Simulation summary

Formula  Symmetry  Method  Volume [Å³/atom]
rhombohedral BiGaO<sub>3</sub>  No. 161  DFT (r2SCAN)  12.1